Simulation summary

## Cr1 Cu1 O4 [Cmcm]
r2SCAN+U results
free path beyond which half of the heat is carried at 300 K by the Boltzmann equation in r2SCAN+U: 18.0 nm
share of the heat-carrying phonons' scattering that is by four-phonon collisions at 300 K by the Boltzmann equation in r2SCAN+U: 18.0 %

## Ag2 Cu1 Mn1 O4 [P2/m]
r2SCAN+U results
free path beyond which half of the heat is carried at 300 K by the Boltzmann equation in r2SCAN+U: 20.3 nm
share of the heat-carrying phonons' scattering that is by four-phonon collisions at 300 K by the Boltzmann equation in r2SCAN+U: 20.0 %

## Ni1 O4 U1 [Imma]
r2SCAN+U results
free path beyond which half of the heat is carried at 300 K by the Boltzmann equation in r2SCAN+U: 21.4 nm
share of the heat-carrying phonons' scattering that is by four-phonon collisions at 300 K by the Boltzmann equation in r2SCAN+U: 6.6 %

## F4 Li2 V1 [Imma]
r2SCAN+U results
free path beyond which half of the heat is carried at 300 K by the Boltzmann equation in r2SCAN+U: 19.0 nm
share of the heat-carrying phonons' scattering that is by four-phonon collisions at 300 K by the Boltzmann equation in r2SCAN+U: 10.2 %

## Cu1 O5 Ti2 [C2/c]
r2SCAN+U results
free path beyond which half of the heat is carried at 300 K by the Boltzmann equation in r2SCAN+U: 17.3 nm
share of the heat-carrying phonons' scattering that is by four-phonon collisions at 300 K by the Boltzmann equation in r2SCAN+U: 7.6 %

## O7 Si2 V2 [P1̄]
r2SCAN+U results
free path beyond which half of the heat is carried at 300 K by the Boltzmann equation in r2SCAN+U: 25.7 nm
share of the heat-carrying phonons' scattering that is by four-phonon collisions at 300 K by the Boltzmann equation in r2SCAN+U: 14.0 %

## LaBi3Ni4O12 [P1]
r2SCAN+U results
free path beyond which half of the heat is carried at 300 K by the Boltzmann equation in r2SCAN+U: 18.1 nm
share of the heat-carrying phonons' scattering that is by four-phonon collisions at 300 K by the Boltzmann equation in r2SCAN+U: 15.8 %

## Fe2 O12 Se3 [P2₁/c]
r2SCAN+U results
free path beyond which half of the heat is carried at 300 K by the Boltzmann equation in r2SCAN+U: 12.6 nm
share of the heat-carrying phonons' scattering that is by four-phonon collisions at 300 K by the Boltzmann equation in r2SCAN+U: 28.0 %

## Cr2 O5 P1 [C2/c]
r2SCAN+U results
free path beyond which half of the heat is carried at 300 K by the Boltzmann equation in r2SCAN+U: 14.8 nm
share of the heat-carrying phonons' scattering that is by four-phonon collisions at 300 K by the Boltzmann equation in r2SCAN+U: 25.0 %
share of the lattice thermal conductivity in r2SCAN+U at 300 K that is left in grains of 50 nm: 66.4 %

## B4 Cr3 La1 O12 [R32]
r2SCAN+U results
free path beyond which half of the heat is carried at 300 K by the Boltzmann equation in r2SCAN+U: 21.4 nm
share of the heat-carrying phonons' scattering that is by four-phonon collisions at 300 K by the Boltzmann equation in r2SCAN+U: 13.7 %
rise in the lattice thermal conductivity in r2SCAN+U at 300 K with one isotope of each element: 0.6 %

## Cr2 O8 Sn1 Te1 [Cmmm]
r2SCAN+U results
free path beyond which half of the heat is carried at 300 K by the Boltzmann equation in r2SCAN+U: 104.3 nm
share of the heat-carrying phonons' scattering that is by four-phonon collisions at 300 K by the Boltzmann equation in r2SCAN+U: 4.0 %

## Li1 Ni1 O4 V1 [Imma]
r2SCAN+U results
free path beyond which half of the heat is carried at 300 K by the Boltzmann equation in r2SCAN+U: 33.9 nm
share of the heat-carrying phonons' scattering that is by four-phonon collisions at 300 K by the Boltzmann equation in r2SCAN+U: 6.0 %

## ZnNi9O10 [P-1]
r2SCAN+U results
free path beyond which half of the heat is carried at 300 K by the Boltzmann equation in r2SCAN+U: 89.2 nm
share of the heat-carrying phonons' scattering that is by four-phonon collisions at 300 K by the Boltzmann equation in r2SCAN+U: 6.0 %

## Fe4 Mn1 O8 Zn1 [F4̄3m]
r2SCAN+U results
free path beyond which half of the heat is carried at 300 K by the Boltzmann equation in r2SCAN+U: 143.4 nm
share of the heat-carrying phonons' scattering that is by four-phonon collisions at 300 K by the Boltzmann equation in r2SCAN+U: 4.9 %
share of the lattice thermal conductivity in r2SCAN+U at 300 K that is left in grains of 50 nm: 33.8 %

## Mg8 Mn3 O11 [R3̄m]
r2SCAN+U results
free path beyond which half of the heat is carried at 300 K by the Boltzmann equation in r2SCAN+U: 10.4 nm
share of the heat-carrying phonons' scattering that is by four-phonon collisions at 300 K by the Boltzmann equation in r2SCAN+U: 9.0 %

## Cu2 Mn3 O8 Zn1 [P4₃32]
r2SCAN+U results
free path beyond which half of the heat is carried at 300 K by the Boltzmann equation in r2SCAN+U: 71.1 nm
share of the heat-carrying phonons' scattering that is by four-phonon collisions at 300 K by the Boltzmann equation in r2SCAN+U: 4.8 %
share of the lattice thermal conductivity in r2SCAN+U at 300 K that is left in grains of 50 nm: 45.7 %

## Fe1 Mg1 O8 P2 Sr1 [P1̄]
r2SCAN+U results
free path beyond which half of the heat is carried at 300 K by the Boltzmann equation in r2SCAN+U: 5.5 nm
share of the heat-carrying phonons' scattering that is by four-phonon collisions at 300 K by the Boltzmann equation in r2SCAN+U: 19.0 %

## Lu2 Mn1 Ni1 O6 [P2₁/c]
r2SCAN+U results
free path beyond which half of the heat is carried at 300 K by the Boltzmann equation in r2SCAN+U: 66.0 nm
share of the heat-carrying phonons' scattering that is by four-phonon collisions at 300 K by the Boltzmann equation in r2SCAN+U: 9.4 %

## Ga2 Mn1 O4 [Imma]
r2SCAN+U results
free path beyond which half of the heat is carried at 300 K by the Boltzmann equation in r2SCAN+U: 124.1 nm
share of the heat-carrying phonons' scattering that is by four-phonon collisions at 300 K by the Boltzmann equation in r2SCAN+U: 4.9 %
share of the lattice thermal conductivity in r2SCAN+U at 300 K that is left in grains of 50 nm: 38.6 %

## sarcopside-type Ni3(PO4)2 [P21/c]
r2SCAN+U results
free path beyond which half of the heat is carried at 300 K by the Boltzmann equation in r2SCAN+U: 48.5 nm
share of the heat-carrying phonons' scattering that is by four-phonon collisions at 300 K by the Boltzmann equation in r2SCAN+U: 3.5 %
rise in the lattice thermal conductivity in r2SCAN+U at 300 K with one isotope of each element: 1.0 %

## Cd1 Ni2 O4 [I4₁/amd]
r2SCAN+U results
free path beyond which half of the heat is carried at 300 K by the Boltzmann equation in r2SCAN+U: 36.7 nm
share of the heat-carrying phonons' scattering that is by four-phonon collisions in r2SCAN+U at 300 K: 3.5 %

## La2NiTiO6 [P21/c]
r2SCAN+U results
free path beyond which half of the heat is carried at 300 K by the Boltzmann equation in r2SCAN+U: 74.3 nm
share of the heat-carrying phonons' scattering that is by four-phonon collisions at 300 K by the Boltzmann equation in r2SCAN+U: 5.1 %

## MnTiO₃-II
r2SCAN+U results
free path beyond which half of the heat is carried at 300 K by the Boltzmann equation in r2SCAN+U: 39.4 nm
share of the heat-carrying phonons' scattering that is by four-phonon collisions at 300 K by the Boltzmann equation in r2SCAN+U: 5.5 %
rise in the lattice thermal conductivity in r2SCAN+U at 300 K with one isotope of each element: 0.17 %

## MgCoSiO4 [Pnma]
r2SCAN+U results
free path beyond which half of the heat is carried at 300 K by the Boltzmann equation in r2SCAN+U: 23.5 nm
share of the heat-carrying phonons' scattering that is by four-phonon collisions at 300 K by the Boltzmann equation in r2SCAN+U: 6.0 %

## Al1 Mo1 O4 [Cmmm]
r2SCAN+U results
free path beyond which half of the heat is carried at 300 K by the Boltzmann equation in r2SCAN+U: 32.5 nm
share of the heat-carrying phonons' scattering that is by four-phonon collisions at 300 K by the Boltzmann equation in r2SCAN+U: 4.7 %

## Ni9 O10 [P1̄]
r2SCAN+U results
free path beyond which half of the heat is carried at 300 K by the Boltzmann equation in r2SCAN+U: 59.2 nm
share of the heat-carrying phonons' scattering that is by four-phonon collisions at 300 K by the Boltzmann equation in r2SCAN+U: 3.4 %

## Ca2 O3 V1 [P3̄m1]
r2SCAN+U results
free path beyond which half of the heat is carried at 300 K by the Boltzmann equation in r2SCAN+U: 33.2 nm
share of the heat-carrying phonons' scattering that is by four-phonon collisions at 300 K by the Boltzmann equation in r2SCAN+U: 7.0 %

## Fe1 O6 Pt1 Sb1 [P3̄1c]
r2SCAN+U results
free path beyond which half of the heat is carried at 300 K by the Boltzmann equation in r2SCAN+U: 55.1 nm
share of the heat-carrying phonons' scattering that is by four-phonon collisions at 300 K by the Boltzmann equation in r2SCAN+U: 3.5 %

## Mg2 Ni1 O8 Ta2 [C2/c]
r2SCAN+U results
free path beyond which half of the heat is carried at 300 K by the Boltzmann equation in r2SCAN+U: 42.6 nm
share of the heat-carrying phonons' scattering that is by four-phonon collisions at 300 K by the Boltzmann equation in r2SCAN+U: 6.0 %

## NiTi2O2(PO4)2 [P21/c]
r2SCAN+U results
free path beyond which half of the heat is carried at 300 K by the Boltzmann equation in r2SCAN+U: 37.8 nm
share of the heat-carrying phonons' scattering that is by four-phonon collisions at 300 K by the Boltzmann equation in r2SCAN+U: 8.8 %

## F3 Li1 V1 [R3c]
r2SCAN+U results
free path beyond which half of the heat is carried at 300 K by the Boltzmann equation in r2SCAN+U: 11.1 nm
share of the heat-carrying phonons' scattering that is by four-phonon collisions at 300 K by the Boltzmann equation in r2SCAN+U: 25.0 %

## Ni3 O11 P3 [P2₁/c]
r2SCAN+U results
free path beyond which half of the heat is carried at 300 K by the Boltzmann equation in r2SCAN+U: 42.9 nm
share of the heat-carrying phonons' scattering that is by four-phonon collisions at 300 K by the Boltzmann equation in r2SCAN+U: 4.6 %